First-principles data

ωB97X-D3(BJ) run on the transition state of the gas-phase oxygen transfer Pt(CH3)2(CO) + N2O → PtO(CH3)2(CO) + N2, singlet path finished: imaginary-mode wavenumber (magnitude) = 684 cm^-1, Hirshfeld charge of the first reactant fragment = 0.06 e
PBEsol on r2SCAN geometries run on ZrSi₂ (zirconium disilicide) (Cmcm), Pdᵢ (remark: not checked against measurements) finished: heat of solution of Pd from bulk palladium = -0.16 eV
HSE06//r2SCAN+rVV10 run on fluorinated anatase TiO2(101), with 5.2 terminal F and 5.2 bridging F per nm², after replacing 1.7 O per nm² by 2 F each, removal of one surface atom as TiF4(g), 1.16 nm² cell (remark: not checked against measurements; a rebuilt layer, which a real surface needn't reach; an upper bound) finished: E_removal (easiest site found, any ligands from the surface) = 0.83 eV
TASK on r2SCAN geometries run on c-BN:O (F-43m) with O_N on 3.12% of N sites, 2.7×10²¹ cm⁻³, periodic array of neutral dopants, at the undoped r2SCAN lattice, no spin-orbit coupling (remark: the same calculation in HSE06 missed its lab check) finished: computed change in Eg on adding as many electrons to the undoped host in jellium = -0.060 eV, electron optical effective mass (undoped host, same electron concentration, jellium background) = 0.418 m₀, unscreened plasma frequency of the undoped host with the same number of electrons in a jellium background = 2.96 eV
r2SCAN + T-matrix run on wurtzite AlN (P63mc), Zr on Al's site, charge -1, 2 unpaired electrons (remark: not checked against measurements; the defect's scattering is probably a little low; a charged defect's resonance can depend on the cell's size; leaves out scattering by the defect's spin or reorientation) finished: lowest-lying phonon scattering resonance frequency, phase-shift derived, sharp or broad = 4.3 THz
LDA run on bilayer of α-In2Se3-type Al2Se3 (fourfold side down) in AbBcA BcCaB stacking, sites lettered from the bottom, anions in capitals (remark: not checked against measurements; rough, as the gap is nearly or fully closed) finished: interlayer spacing d (between the facing atomic planes) = 3.132 Å, Δφ (electrostatic potential in vacuum, above minus below) = -3255.7 mV, interlayer shear mode of rigid layers = 14.4 cm^-1, rigid-layer compressional mode frequency = 25.2 cm^-1
r²SCAN run on indium zinc oxide (amorphous, 2 In per 1 Zn), O atom (bonded to 2 In and 1 Zn; 3.01 Å from the defect) at an O vacancy (charge 0; the missing O was bonded to 3 In; nearest metals In at 1.6 Å, In at 2.0 Å, In at 2.4 Å, Zn at 3.1 Å and In at 3.5 Å) (remark: not checked against measurements; a learned potential made the glass; with the core hole its sign may differ) finished: initial-state O 1s core-level shift (CLS) from the mean O binding energy in the defect-free film = -0.26 eV, initial-state O 1s core-level shift (CLS) from the same atom's binding energy in the pristine structure = 0.34 eV
LAK on r2SCAN geometries run on amorphous multicomponent oxide with In, Ga and Zn cations in a mole ratio of 3:2:1, O atom (bonded to 1 In and 2 Ga; 2.89 Å from the defect) at an O vacancy (charge +2; the missing O was bonded to 4 In; nearest metals In at 2.3 Å, In at 2.4 Å, In at 2.6 Å, In at 2.7 Å and Ga at 3.3 Å) (remark: such values missed their lab check; a learned potential made the glass; the structure isn't a minimum in HSE06) finished: C_Q(¹⁷O) = 5.37 MHz
RPBE//rev-vdW-DF2 run on Langmuir–Hinshelwood step TiF₄* + H* → TiF₃* + HF* on H-precovered (17.1 H per nm²), Al-terminated Al₃Ti(110), 1.4 nm² cell (remark: the layer rearranges into a higher form than its reference, and a lower one may exist; the search may have missed a lower arrangement of the layer; the barrier may be too low, as DFT didn't follow the whole path; a lower path may have been missed; a lower minimum lies just before the saddle; only an estimate, as no saddle converged) finished: activation energy relative to the separately adsorbed reactants = 2.18 eV
r2SCAN+rVV10 run on hydroxylated α-Al₂O₃(0001) (15.3 bridging OH/nm²), band of the O-H stretch of OH bonded to two Al (one mode per cell) at the reacting site after the step O-H* + RuCp2 → O-Ru(C5H5)* + CpH, 1.4 nm² cell (remark: the product may have lower forms) finished: average length of the stretching bonds = 0.961 Å, longitudinal Cartesian force constant between the bonded atoms = 49.3 eV/Å²
r²SCAN run on monoclinic (P21/c) HfO2 with Ca on 3.12% of the cation sites, compensating vacancies on 1.56% of the O sites and uncompensated vacancies on 3.12% of the O sites, stress-free, one quasi-random Hf31CaO61 cell (remark: not checked against measurements; a structure wasn't relaxed in its final electronic state; sensitive to the k-mesh or electronic state) finished: energy referenced to the polar Pca21 structure = -45.1 meV per formula unit
ωB97X-D3(BJ) run on W(CH₃)₅(OH) + H₂O → W(CH₃)₄(OH)₂ + CH₄ protolysis transition state in the gas phase, singlet path finished: imaginary-mode wavenumber (magnitude) = 1259 cm^-1, Hirshfeld charge of the first reactant fragment = 0.04 e